First-principles data

Q: What does HSE give for trigonal BaInSb (barium indium antimonide) (P3m1)?
A: The calculated bandgap is 0.6 eV.

Q: What does r²SCAN give for Ti4VAl3 (Pmma)?
A: The orbital-resolved DOS at EF for Ti 3d (eV⁻¹ per Ti atom) is 0.68, the orbital-resolved DOS at EF for V 3d (eV⁻¹ per V atom) is 0.47 and the orbital-resolved DOS at EF for Al 3p (eV⁻¹ per Al atom) is 0.16.

Q: What does r²SCAN give for Sc4CS2 (Cmmm)?
A: The EFG tensor eigenvalue Vzz for C is -0.47 ×10²¹ V/m², the carbon electric field gradient (EFG) asymmetry parameter is 0.61, the EFG tensor eigenvalue Vzz for S is 0.44 ×10²¹ V/m², the sulfur electric field gradient (EFG) asymmetry parameter is 0.06, the magnitude of CQ(S) is 0.734 MHz and the highest NQR transition frequency for S is 0.367 MHz.

Task: estimate the r²SCAN result for hexagonal intermetallic Sc₆ZnBi₂ (P6̄2m).
Answer: average volume per atom 24 Å³ per atom